First-principles data

| Compound | Space group | System | Theory | Result |
|---|---|---|---|---|
| monoclinic PbZrO4 | P2/c | (010) face | DFT-r2SCAN | surface energy 1.00 J m⁻² |
| cubic Y12Ni6Pb | Im-3 | - | DFT-r2SCAN | compression modulus 60 GPa |
| rhombohedral Mg3Ir2In2 | R-3m | (0001) face | DFT-r2SCAN | WF 3.65 eV |
| monoclinic AsIO5 | Cc | - | DFT-HSE06 | E_form -0.57 eV atom⁻¹ |